Crystal	Space group	Case	Method	Remark	Result
ordered Hf₀.₂₅Ti₀.₇₅Si	Pmmm, #47	biaxially strained by +1% in the (010) plane, cell otherwise fixed	PET-MAD-S 1.6 (machine-learned potential)	-	E_strained − E_unstrained 3.254 meV atom⁻¹; average of the two in-plane principal stresses (tension taken as positive) 3.285 GPa
InGaAlP₃	P3m1, #156	biaxially strained by -3% in the (0001) plane, cell otherwise fixed	GFN1-xTB (tight binding)	-	E_strained − E_unstrained 23.66 meV atom⁻¹; average of the two in-plane principal stresses (tension taken as positive) -5.820 GPa
ordered Ga₀.₇₅Al₀.₂₅N	P-43m, #215	-2% equibiaxial strain in (001)	PET-OMat-S (machine-learned potential)	-	E_strained − E_unstrained 8.074 meV atom⁻¹; average of the two in-plane principal stresses (tension taken as positive) -5.749 GPa
ordered Ba₀.₅Sr₀.₅ZrO₃	P4/mmm, #123	biaxially strained by -4.5% in the (001) plane, cell otherwise fixed	rigid-ion Morse (force field)	-	E_strained − E_unstrained 104.3 meV atom⁻¹; average of the two in-plane principal stresses (tension taken as positive) -29.37 GPa
InCuGa₂O₄	P-6m2, #187	+1.6% equibiaxial strain in (10-10)	DFT (PBE)	-	E_strained − E_unstrained 5.899 meV atom⁻¹; average of the two in-plane principal stresses (tension taken as positive) 4.573 GPa
CdZn₅O₆	P3m1, #156	+0.5% equibiaxial strain in (0001)	MACE-MPA-0 (machine-learned potential)	-	E_strained − E_unstrained 0.362 meV atom⁻¹; average of the two in-plane principal stresses (tension taken as positive) 0.880 GPa
monoclinic NaOH	-	-2% uniaxial strain parallel to [100]	PET-OMat-S (machine-learned potential)	-	E_strained − E_unstrained 1.147 meV atom⁻¹; uniaxial normal stress (compression negative) -1.694 GPa
ordered Sr₀.₅Ca₀.₅RuO₃	Imm2, #44	+1% uniaxial strain parallel to [100]	SevenNet-l3i5 (machine-learned potential)	-	E_strained − E_unstrained 0.564 meV atom⁻¹; uniaxial normal stress (compression negative) 1.474 GPa
3C-SiC	F-43m	+3% uniaxial strain along [110], other dimensions held	GFN1-xTB (tight binding)	-	E_strained − E_unstrained 12.49 meV atom⁻¹; uniaxial normal stress (compression negative) 11.59 GPa
osbornite (TiN)	-	+0.8% equibiaxial strain in (111)	PET-MAD-S 1.6 (machine-learned potential)	-	E_strained − E_unstrained 1.624 meV atom⁻¹; average of the two in-plane principal stresses (tension taken as positive) 3.401 GPa
ordered Sn₀.₄Ge₀.₆Te	C2/m, #12	+2.4% shear, axes [100] and [010]	DFT (PBE)	-	E_strained − E_unstrained 3.028 meV atom⁻¹; tangential stress 1.393 GPa
ZrPtSi2	Pmn21	+2.4% biaxial strain in the (001) plane, other dimensions held	MACE-MPA-0 (machine-learned potential)	-	E_strained − E_unstrained 18.45 meV atom⁻¹; average of the two in-plane principal stresses (tension taken as positive) 7.259 GPa
Li4BaMgSi2	Pmm2	-3.6% biaxial strain in the (100) plane, other dimensions held	MACE-MPA-0 (machine-learned potential)	doubtful: it relaxed to a cell whose proportions differ from the given one's by over 8%	E_strained − E_unstrained 11.82 meV atom⁻¹; average of the two in-plane principal stresses (tension taken as positive) -2.755 GPa
HfNF	F-43m, #216	-3.6% uniaxial strain parallel to [111]	PET-MAD-S 1.6+D3(BJ) (machine-learned potential)	-	E_strained − E_unstrained 7.448 meV atom⁻¹; uniaxial normal stress (compression negative) -6.325 GPa
zinc-blende HfC	F-43m	+2.4% uniaxial strain along [111]	rev-vdW-DF2	-	E_strained − E_unstrained 4.796 meV atom⁻¹; uniaxial normal stress (compression negative) 4.298 GPa
WS₂	P6₃/mmc, #194	+1% uniaxial strain parallel to [11-20]	PBE+D3(BJ)	-	E_strained − E_unstrained 1.270 meV atom⁻¹; uniaxial normal stress (compression negative) 2.308 GPa